compound  space group  system  theory  surface energy [J/m2]
orthorhombic Si2N2O (110)  Cmc21, no. 36  4.7-Å-thick slab  DFT (r2SCAN)  2.01
orthorhombic ordered W0.6Mo0.4 (010)  Fmmm, no. 69  4.5-Å-thick slab  DFT-PBEsol  3.23